PBE0-D3(BJ) predicts that the gas-phase reaction CH3N(CH3)CH2CHNCH3 → HN(CH3)2 + CH2CHNCH2 has an absolute value of the TS imaginary frequency of 1508 cm⁻¹, a C-H separation at the saddle point for the dissociating bond of 1.51 Å, a C-N separation at the saddle point for the dissociating bond of 1.514 Å and a d(N–H) at the transition state for the incipient bond of 1.338 Å.

PBE0-D3(BJ) predicts that the gas-phase reaction SiH2F2 → SiF2 + H2 has an absolute value of the TS imaginary frequency of 1530 cm⁻¹, a shortest Si-H distance in the transition state (breaking bond) of 1.483 Å, a longest Si-H distance in the transition state (breaking bond) of 1.759 Å and a d<sub>TS</sub>(H–H) of the forming bond of 1.24 Å.